With r²SCAN+U, we obtain for SrLaFeVO6 in P1 an electron effective mass of 2.90 electron masses. Calculations on Na4Sm3TmS8 in R-3m, No. 166 with r2SCAN yield a volume of 23.3 Å³ per atom. Calculations on Pt8Al2Sb in C2/m, No. 12 with r2SCAN yield an elastic constant (C46) of -15.3 GPa. With r2SCAN, we obtain for Zr3Zn4In2 in C2/m a mean interband ε2 from 800 to 2500 nm of 23.